BaIn2O4 (No. 14), vacancy on the indium sublattice, 4e site (0.44, 0.25, 0.45) by r²SCAN with HSE06 band edges → unpaired-electron count n_unp at a net charge of +3 0.00, unpaired-electron count n_unp at a net charge of +2 1, unpaired-electron count n_unp at a net charge of +1 0.00, unpaired-electron count n_unp at a net charge of 0 1, unpaired-electron count n_unp at a net charge of -1 0.00, unpaired-electron count n_unp at a net charge of -3 0.00
Sr2ZnBiP (No. 11), lanthanum replacing strontium, 2e site (0.23, 0.25, 0.97) by r²SCAN+rVV10 with HSE06 band edges → unpaired-electron count n_unp at a net charge of +1 0.00, unpaired-electron count n_unp at a net charge of 0 1
gamma-Bi2WO6, oxygen interstitial by r²SCAN with HSE06 band edges → unpaired-electron count n_unp at a net charge of +2 0.00, unpaired-electron count n_unp at a net charge of +1 1, unpaired-electron count n_unp at a net charge of 0 0.00, unpaired-electron count n_unp at a net charge of -2 0.00
MgAl2O4 spinel (No. 227), aluminum interstitial by r²SCAN with HSE06 band edges (remark: further charges may be stable) → unpaired-electron count n_unp at a net charge of +3 0.00, unpaired-electron count n_unp at a net charge of +2 1, unpaired-electron count n_unp at a net charge of +1 0.00
Li3BN2 (No. 14), oxygen replacing nitrogen, 4e site (0.49, 0.2, 0.13) by r²SCAN with HSE06 band edges → unpaired-electron count n_unp at a net charge of +1 0.00, unpaired-electron count n_unp at a net charge of 0 1, unpaired-electron count n_unp at a net charge of -1 0.00
monoclinic Ba2BiTaO6, titanium replacing tantalum by r²SCAN with HSE06 band edges (remark: The perfect crystal gains by a distortion that a defect or a carrier set off in another calculation, so it is probably unstable at 0 K, and these numbers are for the undistorted form) → unpaired-electron count n_unp at a net charge of -1 0.00, unpaired-electron count n_unp at a net charge of -2 1
La3CuGeS7 (P63), La vacancy by r²SCAN with HSE06 band edges (remark: further charges may be stable) → unpaired-electron count n_unp at a net charge of +1 0.00, unpaired-electron count n_unp at a net charge of -2 1, unpaired-electron count n_unp at a net charge of -3 0.00
C10H12CdN4O4 (No. 2), vacancy on the oxygen sublattice, atomic position 2i: 0.13, 0.29, 0.89 by r²SCAN+rVV10 with HSE06 band edges → unpaired-electron count n_unp at a net charge of +2 0.00, unpaired-electron count n_unp at a net charge of 0 0.00, unpaired-electron count n_unp at a net charge of -1 1